DFT results

* monoclinic Au3In2Sn2 [C2/m, #12]: DFT-r2SCAN elastic constant (C11) 127 GPa, elastic constant (C12) 52.4 GPa, elastic constant (C13) 50.8 GPa, elastic constant (C22) 71.5 GPa, elastic constant (C23) 51.8 GPa, elastic constant (C33) 78.1 GPa
* orthorhombic CaIrZnGa [Amm2, #38]: DFT-r2SCAN mean Bader basin volume (Ca) 13.8 Å³, mean Bader basin volume (Ir) 26.1 Å³, mean Bader basin volume (Zn) 17.8 Å³, mean Bader basin volume (Ga) 18.6 Å³
* RbTl2VF6 [P21/c]: r2SCAN+U electrons per atom (filled shells, Rb 4p) 5.9, band centre from the valence band top (filled shells, Rb 4p) -10.22 eV, electrons per atom (filled shells, Tl 6s) 1.9, band centre from the valence band top (filled shells, Tl 6s) -4.03 eV, electrons per atom (filled shells, Tl 6p) 0.4, band centre from the valence band top (filled shells, Tl 6p) -4.66 eV
* tetragonal SrCuF4 [I4/mcm, #140]: DFT-r2SCAN field gradient Vzz (Sr) 3.07 ×10²¹ V/m², field gradient's asymmetry (Sr) 0.00, quadrupole coupling size (Sr) 22.7 MHz, highest NQR line (Sr) 3.78 MHz, field gradient Vzz (Cu) -12.9 ×10²¹ V/m², field gradient's asymmetry (Cu) 0.04